Simulation summary

Calculations on AgLaBaCl6 (P3) with HSE06 hybrid DFT yield a calculated band gap of 5.30 eV.
With r2SCAN meta-GGA, we obtain for neptunium trisulfide (P2_1/m) a density of 5.59 g/cm³, an energy above competing phases of -55 meV/atom and a cohesive energy of 4.76 eV/atom.
With r2SCAN meta-GGA, we obtain for GeIBr (Pnma) a volume of 34.5 Å³ per atom.
With r²SCAN+rVV10, we obtain for CsBi2ClF6 (Amm2) a net moment of 0.00 μB per atom.